Computed values

According to r2SCAN meta-GGA, MgRuF6 (space group R-3) has a pressure derivative of the band gap of 8.9 meV/GPa, a calculated hydrostatic deformation potential of the gap (dE_g/dlnV) of -0.22 eV, a calculated direct-gap volume deformation potential a_V of 0.16 eV, a volume scaling exponent of the magnetic moment of 0.01 and a bulk modulus of elasticity of 24.4 GPa. At the r2SCAN meta-GGA level, Li2MgHfS4 (space group I-4m2) shows a distance to the convex hull of 51 meV atom⁻¹, a cohesive energy per atom of 4.55 eV per atom, a theoretical density of 4.08 g/cm³ and an energy of formation including the spin-orbit interaction of -1.671 eV per atom. At the r2SCAN meta-GGA level, Hf3RuZn2 (space group P4/mmm) shows an atomic volume of 17.4 Å3/atom. At the r2SCAN meta-GGA level, Ca2Pd3Ga4Al (space group P-4m2) shows a mean Bader charge on calcium atoms of 1.42 e, a mean Bader charge on palladium atoms of -1.09 e, a mean Bader charge on gallium atoms of -0.19 e and a mean Bader charge on aluminum atoms of 1.17 e. At the r2SCAN+U+rVV10 level, CdI2-type vanadium(II) chloride (space group P-3m1) shows a splitting between the top valence band and the next same-spin band of 0.00 eV. At the HSE06 hybrid DFT level, C21H28Cl6O3 (space group P1) shows a calculated energy gap of 3.94 eV. According to r2SCAN meta-GGA, Rh2O2F3 (space group C2/c) has a stiffness coefficient c11 of 277 GPa, a stiffness coefficient c12 of 97.1 GPa, a stiffness coefficient c13 of 67.5 GPa, a stiffness coefficient c22 of 207 GPa, a stiffness coefficient c23 of 120 GPa and a stiffness coefficient c33 of 195 GPa. At the r2SCAN meta-GGA level, SrIn(PO4)2 (space group C2/m) shows a worst-axis resistivity scaling figure of merit ρ_0 × λ of 224 ×10⁻¹⁶ Ω m² and a transport spin polarization P_t of -100 %. At the r2SCAN meta-GGA level, MgAg6Sb (space group P4/mmm) shows a ħω_p (intraband, unscreened) of 6.24 eV, a smallest principal Drude plasma energy ħω_p of 6.18 eV, a lowest plasmon energy ħω_pl of 8.88 eV, a −ε′/ε″ (633 nm) of 0.91, an α_s (opaque sample) of 27 % and a luminous transmittance T_lum for a 10 nm thin film of 29 %. At the r2SCAN meta-GGA level, Heusler Co2TiAl shows a ħω_p (intraband, unscreened) of 3.90 eV, a lowest plasmon energy ħω_pl of 16.67 eV, an α_s (opaque sample) of 50 %, a luminous transmittance T_lum for a 10 nm thin film of 20 % and a ⟨ε_2^inter⟩ (800–2500 nm) of 10. At the r2SCAN meta-GGA level, CaPdN (space group P42/mmc) shows a Ca 3d contribution to N(E_F) in states per eV per Ca atom of 0.13, a Pd 4d contribution to N(E_F) in states per eV per Pd atom of 0.50 and a N 2p contribution to N(E_F) in states per eV per N atom of 0.52. At the r2SCAN meta-GGA level, Ce3Ni2B2N3 (space group I4/mmm) shows a magnetic moment on the nickel atom of 0.06 μB. According to r2SCAN meta-GGA, Y4PtGa12 (space group Im-3m) has a R(450 nm) of 62 %, a R(550 nm) of 60 %, a R(633 nm) of 62 % and a R(650 nm) of 62 %. According to r2SCAN+rVV10, Ga4Bi3As (space group R3m) has an atomic volume of 29.2 Å3/atom. According to r2SCAN meta-GGA, La2Pd3PtSb4 (space group P-4m2) has a calculated energy gap of 0.00 eV. According to r2SCAN meta-GGA, CaRhIrP2 (space group P3_221) has a modulus of rigidity of 53.6 GPa, an E-modulus of 143 GPa, a transverse contraction ratio of 0.33, a theoretical density of 7.44 g/cm³, a bulk modulus of elasticity of 142 GPa and an A^U of 0.29. At the r2SCAN meta-GGA level, ScRhIrGa (space group F-43m) shows a stiffness coefficient c11 of 310 GPa, a stiffness coefficient c12 of 140 GPa and a stiffness coefficient c44 of 103 GPa. At the r2SCAN+U level, KCeO2 (space group R-3m) shows an effective mass of holes in the a–b plane of 21 m0. According to r2SCAN meta-GGA, Sr6ZnGa2 (space group Immm) has a net magnetization of 0.007 T and a spin polarisation P(E_F) of 3 %. According to r2SCAN meta-GGA, C40 vanadium digermanide (space group P6_422) has an atomic volume of 14.4 Å3/atom. According to HSE06 hybrid DFT, C12H10N2S2Sn (space group P-1) has a calculated minimum direct energy gap of 2.81 eV, a calculated band-gap energy (incl. SOC) of 2.74 eV and a calculated spin-orbit-corrected direct band-gap energy of 2.81 eV. At the r2SCAN+rVV10 level, La6CuAs2 (space group P-62m) shows a shortest La–Cu bond length of 2.94 Å and a shortest La–As bond length of 3.18 Å. According to r2SCAN+rVV10, Y3BiSb2 (space group Immm) has a modulus of rigidity of 39.6 GPa, an E-modulus of 98.5 GPa, a transverse contraction ratio of 0.24, a theoretical density of 6.62 g/cm³, a bulk modulus of elasticity of 63.9 GPa and an A^U of 1.1. At the r2SCAN meta-GGA level, the 155Gd Mössbauer spectrum of Gd2Re2Si2B (space group C2/m) shows a gadolinium isomer shift δ_IS (rel. to source in SmPd3 matrix) of 0.46 mm/s, a nuclear quadrupole coupling constant of gadolinium of -1.06 mm/s, a V_zz(Gd) of -2.41 ×10²¹ V/m² and a Gd quadrupolar asymmetry parameter η_Q of 0.71.